| compound | symmetry | method | zz component of the Mg electric-field-gradient tensor in its principal axis system [×10²¹ V/m²] | ηQ(Mg) | abs(CQ) for Mg [MHz] | maximum magnesium nuclear quadrupole resonance (NQR) frequency [MHz] |
|---|---|---|---|---|---|---|
| Ag5MgCl12 | C2/m | r2SCAN+rVV10 | -0.99 | 0.18 | 4.74 | 1.41 |